Calculated properties

| Compound | Symmetry | Case | Method | Remark | net spin magnetisation per cell [μB] | Maximum site-projected spin moment [μB] |
|---|---|---|---|---|---|---|
| WN2 | Fd-3m | Ta substituting for W, 1 in 8 | r2SCAN+D3(BJ)-ATM | doubtful | 0.000 | 0.000 |
| Sr3CaHf4O12 | Pm | Ta substituting for Hf (site 1 of 2), 1 in 8 | r2SCAN+D3(BJ)-ATM | - | 1 | 0.401 |
| Sn2GeSi3N8 | R3m | Bi(Sn) (4-fold site), 1 in 4 | TASK | - | 0.952 | 0.304 |
| CsGaH4 | Pnma | neutral Cs interstitial, 48-atom cell | DFT (r2SCAN) | doubtful: the moment doesn't fit the electron count, so bands are partly filled on this k-mesh | 0.750 | 0.029 |